DFT results

When an O atom (bonded to 1 In and 2 Ga; 2.38 Å from the defect) at an O vacancy holding one H (charge +1; as H on metal; the missing O was bonded to 2 In, 1 Ga and 1 Zn; nearest metals Ga at 1.8 Å, Zn at 2.0 Å, In at 2.5 Å, In at 3.1 Å and In at 3.7 Å) in amorphous InGaZnO4 of low density (5.24 g/cm³) is calculated with DFT (r2SCAN) (remark: not checked against measurements; a learned potential made the glass; without the cell's charged background, about 0.2 eV higher per unit of positive charge; with the core hole its sign may differ), the ΔEB(O 1s, initial state) with respect to the pristine-film O average is 0.40 eV and the O 1s BE shift (initial state only, same atom, defective minus pristine) is 0.16 eV.
When an O atom (bonded to 3 In and 1 Ga; 3.63 Å from the defect) at interstitial H (charge +1; as a hydroxyl; nearest metals Ga at 2.4 Å, Ga at 2.5 Å, In at 2.6 Å, In at 2.9 Å and In at 3.1 Å) in amorphous In-Ga mixed oxide with a molar In-to-Ga ratio of 1:2 is calculated with DFT (r2SCAN) (remark: not checked against measurements; a learned potential made the glass; without the cell's charged background, about 0.2 eV higher per unit of positive charge; with the core hole its sign may differ), the ΔEB(O 1s, initial state) with respect to the pristine-film O average is 0.34 eV and the O 1s BE shift (initial state only, same atom, defective minus pristine) is 0.10 eV.
When an O atom (bonded to 1 In and 2 Ga; 2.54 Å from the defect) at interstitial H (charge -1; as H on metal; nearest metals In at 1.9 Å, Ga at 2.4 Å, In at 2.6 Å, Ga at 2.9 Å and In at 3.0 Å) in amorphous In-Ga mixed oxide with a molar In-to-Ga ratio of 2:1 is calculated with DFT (r2SCAN) (remark: not checked against measurements; a learned potential made the glass; usually not the lowest form at this charge; without the cell's charged background, about 0.2 eV higher per unit of positive charge; with the core hole its sign may differ), the ΔEB(O 1s, initial state) with respect to the pristine-film O average is -0.28 eV and the O 1s BE shift (initial state only, same atom, defective minus pristine) is -0.11 eV.
When an O atom (bonded to 2 In, 1 Ga and 1 Zn; to 2 In and 1 Ga without the defect; 3.28 Å from the defect) at interstitial H (charge +1; as a hydroxyl; nearest metals Zn at 2.3 Å, Zn at 2.3 Å, In at 2.6 Å, In at 2.9 Å and In at 3.0 Å) in amorphous indium gallium zinc oxide with an atomic ratio of In:Ga:Zn = 3:1:2 is calculated with DFT (r2SCAN) (remark: not checked against measurements; a learned potential made the glass; without the cell's charged background, about 0.2 eV higher per unit of positive charge; with the core hole its sign may differ), the ΔEB(O 1s, initial state) with respect to the pristine-film O average is 0.84 eV and the O 1s BE shift (initial state only, same atom, defective minus pristine) is 0.22 eV.